DFT results

Calculations on Cs2GeCl5Br(100) [I4mm, no. 107] (14.7 Å film) with r²SCAN yield a surface energy of 0.13 J/m2. Calculations on K2PtSb2 [Cmcm] with r2SCAN+D3(BJ)-ATM (remark: doubtful) yield a mean electron effective mass of 0.16 m_e. With AM05, we obtain for TlKCl2 [R-3m, no. 166] a calculated widest gap near the Fermi level of 3.725 eV and a calculated gap between filled and empty levels of 3.725 eV. With r²SCAN, we obtain for the (001) surface of GdRu4Sn6 [I-42m] (9.8 Å film) a net magnetic moment of 0.67 μB/atom. Calculations on SnAu3Pd4(100) [I4/mmm, no. 139] (8.4 Å film) with HSE yield a work function of 4.95 eV. Calculations on the Sb_Se defect in cubic sodium tetraselenophosphate [I-43m, no. 217] (1 in 16) with HSE yield a calculated widest gap near the Fermi level of 1.052 eV, a calculated gap between filled and empty levels of 0.000 eV, a net spin moment of the cell of 1 μB and a largest spin moment on one atom of 0.291 μB. Calculations on the Rb_Ba defect in ZnPtBa [P63/mmc, no. 194] (1 in 8) with GGA-PBEsol yield a substitution energy of 1.61 eV. With DFT-LDA, we obtain for a neutral Ga vacancy (site 5 of 6) in InGa6As5Sb2 [Imm2] (28-atom cell, from the pure elements) (remark: doubtful: it includes the strain energy of another functional's geometry) a formation energy of 1.95 eV. With HISS, we obtain for In6Zr5Hf(001) [Immm, no. 71] (19.8 Å film) a calculated band gap of 0.00 eV. Calculations on GeSi7 [P-4m2] with r²SCAN yield a lattice constant a of 3.867 Å and a lattice constant c of 10.91 Å. Calculations on the V_Te⁰ defect (3-fold site) in SnTi4Te8 [I-4m2, no. 119] (26-atom cell, from the pure elements) with HSE (remark: doubtful: it includes the strain energy of another functional's geometry) yield a formation energy of 2.79 eV. Calculations on Al substituting for Ge (site 1 of 3) in GeSiCSn [Cm] (1 in 6) with mBEEF yield a density of states within about 0.4 eV of the Fermi level of 0.130 states/eV per atom. With r2SCAN+SOC, we obtain for the Sn_Nb⁰ defect (14-fold site) in Sn2FeNb6 [P31m, no. 157] (27-atom cell) a density of states within about 0.4 eV of the Fermi level of 0.679 states/eV per atom. Calculations on the Pt_Ir defect in IrCuS2 [P21/m, no. 11] (1 in 8) with r²SCAN yield a substitution energy of 0.79 eV. Calculations on the v_Ru⁰ defect (site 1 of 2) in Ru6WV [P-6m2, no. 187] (24-atom cell) with r²SCAN yield a mean outward shift of the defect site's first shell of neighbours of -0.009 Å and a largest shift of a host atom of 0.210 Å. With HSE, we obtain for Cu2V(10-10) [P6/mmm, no. 191] (14.3 Å film) (remark: doubtful) a work function of 5.03 eV. Calculations on the Sb_Si defect in Fe2GeSi [P4/mmm, no. 123] (1 in 8) with GGA-PBEsol (remark: doubtful: the average over energy may be far from the value at the Fermi level itself, and can even change the other way) yield a density of states within about 0.4 eV of the Fermi level of 0.696 states/eV per atom. Calculations on CuNiTe(110) [F-43m, no. 216] (10.2 Å film) with GGA-PBEsol yield a calculated band gap of 0.00 eV. Calculations on the (010) surface of CaLaO4 [Cm] (8.0 Å film) with DFT-LDA yield a work function of 4.75 eV. Calculations on Pt2Co(001) [I41/amd, no. 141] (11.4 Å film) with r2SCAN+rVV10 (remark: doubtful: it includes the strain energy of another functional's geometry) yield a surface energy of 2.72 J/m2. With PET-OMat-S (machine-learned potential), we obtain for a neutral H interstitial in MnFeAl12 [Amm2] (28-atom cell, from the pure elements) a formation energy of 0.34 eV. Calculations on Pd4NiCu2 [C2/m, no. 12] with EAM (force field) yield a transverse speed of sound in a polycrystal of 1.973 km/s and an elastic Debye temperature of 277.8 K. With r²SCAN, we obtain for Ni3PtSi4(010) [P21/m, no. 11] (6.8 Å film) a surface energy of 1.66 J/m2. Calculations on Zn2Be2Te3S [Cm, no. 8] with GGA-PBEsol yield a mean electron effective mass of 0.36 m_e. With r²SCAN, we obtain for Cl substituting for S in Ti4C2SSe [P-6m2] (1 in 4) a substitution energy of 1.00 eV. Calculations on the Au_Ga defect in spinel zinc gallium oxide (12.5% Au) with DFT-LDA (remark: doubtful: the moment doesn't fit the electron count, so bands are partly filled on this k-mesh) yield a calculated widest gap near the Fermi level of 1.246 eV and a calculated gap between filled and empty levels of 0.000 eV. Calculations on LaBaO2I [I4mm, no. 107] with optPBE-vdW yield a calculated band gap of 3.47 eV. Calculations on NiY2F8(001) [C2/m, no. 12] (8.6 Å film) with r2SCAN+rVV10 yield a largest spin moment on one atom of 1.756 μB. With r²SCAN, we obtain for niobium gallium carbide [R-3m, no. 166] a formation energy of -0.55 eV/atom. Calculations on the Mn_Ti⁰ defect (8-fold site) in Pd4MnTi3 [P4/mmm, no. 123] (32-atom cell, from the pure elements) with r²SCAN (remark: doubtful: it includes the strain energy of another functional's geometry) yield a formation energy of 0.46 eV. With PBEsol+DMFT, we obtain for Sr6NiPt [P312] a largest lasting moment of a d shell in the paramagnet of 0.000 μB, a largest instantaneous moment of a d shell of 0.767 μB and a mass enhancement of the quasiparticles of 1.007. With GGA-PBEsol, we obtain for LiC2H3O5 [P1, no. 1] a lattice constant a of 3.430 Å, a lattice constant b of 5.061 Å and a lattice constant c of 6.091 Å.